Computed values

r2SCAN meta-GGA predicts that Ti substituting for Mo in TaWMo2N4 (P-3m1) (1 in 8) has a substitution energy of -3.48 eV. HSE06 hybrid DFT gives the (010) surface of MgZnTe2 (Pna21) (17.7 Å film) an ionization energy of 6.04 eV. DFT (PBEsol) gives the (100) surface of HfWO4 (Cmmm) (6.8 Å film) a work function φ of 4.41 eV. HSE06 hybrid DFT gives a Pt-for-Te substitution (Pt_Te) (site 3 of 5) in gallium telluride Ga7Te10 (R32) (site fraction 1/20) a substitution energy of 0.73 eV. DFT (PBEsol) gives a (110)-oriented surface of chalcopyrite CdSb2Si (6.7 Å slab) a surface energy γ of 0.52 J/m2. DFT (PBEsol) predicts that Ru substituting for Ir in TiFe2Ir (F-43m) (1 in 8) has a substitution energy of 0.54 eV. r2SCAN+D3(BJ)-ATM predicts that Mo substituting for Sn in chalcopyrite CdSnP2 (I-42d) (1 in 8) has a substitution energy of 0.97 eV. OFR2 predicts that a neutral Ag vacancy defect (Vac_Ag) (14-fold site) in La-Ag-Al compound LaAg6Al2 (P4/mmm) (36-atom simulation cell, with respect to the elemental phases) (remark: doubtful: it includes the strain energy of another functional's geometry) has an energy of formation of 1.01 eV.